crystal  space group  method  result
CuNiSrSi  R3m  r2SCAN-L  formation energy -0.4 eV per atom
ZnIrHfMg  F-43m  SevenNet-0 (machine-learned potential)  formation energy -0.5 eV per atom
Nb3Ti3Si4  Amm2  DFT (PBEsol)  elastic Debye temperature 590.3 K
Pt3Ru6NbTa2  C2/m  r2SCAN meta-GGA  volume 15 Å³ per atom